Computed values

bare (100) face of TiN, surface Ti atom (bonded to 5 N, and to N of the adsorbate; 0.1 Å below the adsorbate-free surface's top heavy atom) beside intact adsorbed SiMe3(NMe2), at a coverage of 0.86/nm² / PBEsol ΔSCF on r2SCAN+rVV10 geometries (remark: its lab check passed, but had no case like this) / binding energy offset of the titanium 2p3/2 photoemission peak from the substrate's own peak 0.14 eV
the gas-phase reaction ZnMe2(PMe3) → ZnMe2 + PMe3 / a collision-limit estimate on ωB97M(2)//PBE0-D3(BJ) (remark: not checked against measurements; at the collision or kT/h limit) / upper limit of log10 k∞ (k∞ in s⁻¹) at 200 °C 13.0
Al/Ir-terminated IrAl(110) with adsorbed Ir(PF3)2 / optB88-vdW//rev-vdW-DF2 (remark: the same calculation in rev-vdW-DF2 missed its lab check) / E_f (vs. Ir(s), HF(g), PH3(g), H2(g)) -5.59 eV
gaseous pentaethoxoniobium (Nb(OEt)5), Nb atom (bonded to 5 O), gas phase, single molecule / RPBE ΔSCF on r2SCAN+rVV10 geometries (remark: its lab check passed, but lacked some of these elements; its calibration, in a metal, may not carry over; less sure for a transition metal in a compound) / Nb 3d5/2 ionization potential (IP, relative to vacuum, aligned to one experimental line) 211.63 eV
aluminium nitride, phosphorus-for-aluminum substitution (PAl), charge -3, spin 1/2, about C1 symmetry, nucleus: Al with 4 N at 1.86 to 1.96 Å and 1 P at 2.43 Å, 2.43 Å from the atom with the most spin / HSE06 hybrid DFT (remark: this charge is never the stable one) / quadrupole coupling constant C_Q(²⁷Al) -5.62 MHz / EFG asymmetry (V_xx − V_yy)/V_zz 0.35 / spin-up minus spin-down electron count in the atom's Voronoi cell 0.080 electrons / integrated s spin density inside the atomic PAW sphere 0.004 electrons / p-orbital spin population in the atom's PAW sphere 0.018 electrons / N_d↑ − N_d↓ in the atom's PAW sphere 0.014 electrons
F-Si(100) surface (2×1, 1 F on each dimer atom), etch step F2(g) → F (on a further Si) + F (on the site's neighbour Si and the site's own Sn), with the surface's Si-Sn (the named bond) parted (the first reaction of F2 near the Sn-Si back bond of (*Si)2SnF2; once the site has reacted with 1 F2; Sn in place of the reacting Si atom), in-plane cell area of 1.18 nm² / r2SCAN+rVV10 (remark: its k-points omit Γ, so the gap may be too wide) / vacuum-aligned HOMO level of the starting slab -6.93 eV / lowest unoccupied level of the slab relative to the vacuum level before reaction -5.52 eV
Rh(111) with adsorbed CH2C(O)CHCHCHCH / optB88-vdW//rev-vdW-DF2 (remark: the same calculation in rev-vdW-DF2 missed its lab check) / formation energy E_f with respect to gaseous CH4, H2O and H2 5.09 eV
amorphous InGaZnO4, O atom (bonded to 2 Ga and 1 Zn; 2.82 Å from the defect) (the higher in coupling of 2 such) at an O vacancy holding one H (charge -1; as H on metal; the missing O was bonded to 2 Ga and 1 Zn; nearest metals Ga at 1.6 Å, Zn at 1.6 Å, Ga at 1.9 Å, Zn at 3.6 Å and Ga at 3.8 Å) / r2SCAN meta-GGA (remark: such values missed their lab check; a learned potential made the glass; metals trap two of the electrons, and in HSE06 such forms are almost never as stable as charge +1; includes a lasting rearrangement of the glass) / C_Q(¹⁷O) 4.94 MHz / electric-field-gradient (EFG) asymmetry η 0.31